First-principles data

[r²SCAN+U] LiGd₂MoO₆ [C2/m]: minimum molybdenum–oxygen bond distance d_min = 1.90 Å, minimum lithium–oxygen bond distance d_min = 2.04 Å, minimum gadolinium–oxygen bond distance d_min = 2.29 Å
[r2SCAN meta-GGA] Mn₆Co₅Ni [Immm]: minimum manganese–cobalt bond distance d_min = 2.46 Å, minimum manganese–nickel bond distance d_min = 2.49 Å
[r2SCAN meta-GGA] Hf₂Rh₅As [Pbam]: minimum rhodium–arsenic bond distance d_min = 2.54 Å, minimum hafnium–rhodium bond distance d_min = 2.70 Å
[r²SCAN+rVV10] NiIrSb₆ [C2/m]: minimum nickel–antimony bond distance d_min = 2.56 Å, minimum iridium–antimony bond distance d_min = 2.62 Å
[r2SCAN meta-GGA] La₃TiO₄Cl₅ [Pnma]: minimum titanium–oxygen bond distance d_min = 1.83 Å, minimum lanthanum–oxygen bond distance d_min = 2.27 Å, minimum lanthanum–chlorine bond distance d_min = 2.98 Å, minimum oxygen–chlorine bond distance d_min = 3.09 Å
[r2SCAN meta-GGA] Y8As4PS3 [R-3m]: minimum yttrium–phosphorus bond distance d_min = 2.82 Å, minimum yttrium–arsenic bond distance d_min = 2.84 Å, minimum yttrium–sulfur bond distance d_min = 2.85 Å
[r2SCAN meta-GGA] La9YSn2 [P4/mmm]: first-neighbor distance r(La–La) = 3.56 Å, minimum lanthanum–tin bond distance d_min = 3.57 Å, minimum lanthanum–yttrium bond distance d_min = 3.61 Å
[r²SCAN+rVV10] HgInZrI6 [P312]: minimum zirconium–iodine bond distance d_min = 2.88 Å, minimum indium–iodine bond distance d_min = 3.02 Å, minimum mercury–iodine bond distance d_min = 3.58 Å